First-principles data

formula	space group	system	method	remark	result
UNi4Zn	F-43m	Cu substituting for Ni, 1 in 16	optPBE-vdW	-	substitutional energy 0.6 eV
Mn<sub>2</sub>PtNi<sub>9</sub>	Cmmm	neutral Pt on the Ni site (PtNi) (site 4 of 4), 24-atom cell, from the pure elements	TM	doubtful: it includes the strain energy of another functional's geometry	formation energy E<sub>f</sub> -0.2 eV
VZn7	Fm-3m	Mo substituting for V, 1 in 4	r2SCAN-L	doubtful: it includes the strain energy of another functional's geometry	substitutional energy -0.1 eV
Pd2Au3Sn2	C2/m	(010) surface, 8.7 Å film	HSE06	doubtful: it includes the strain energy of another functional's geometry	specific surface energy 1.0 J/m^2